Computed values

Q: What does LAK give for Mg2TiVIr2Zn2 (P-4m2) (1 + 1 superlattice) (remark: doubtful: it includes the strain energy of another functional's geometry)?
A: The E_form is -0.5 eV per atom.

Q: What does DFT-PBEsol give for FeB-type TiSi (Pnma)?
A: The E_form is -0.8 eV per atom.
In experiments on it, the formation enthalpy is -39.2 kcal/mol, or -0.85 eV/atom (orthorhombic).

Task: estimate the DFT-PBEsol result for CaSn2S3 (P-3m1).
Answer: E_form -1.0 eV per atom

Task: estimate the DFT-PBEsol result for AgAuIn4 (P-6m2) (1 + 1 superlattice).
Answer: E_form 0.0 eV per atom